Simulation summary

formula  space group  case  method  remark  result
VFeSb  P6_3/mmc, No. 194  uniaxial [1-100] strain of -1.5%  optB86b-vdW  doubtful  net moment 0.14 μB/atom
Cs3BO3  P63/m  -  r2SCAN+D3(BJ)-ATM  -  mean electronic relative permittivity 2.403; long-wavelength refractive index (mean over directions) 1.550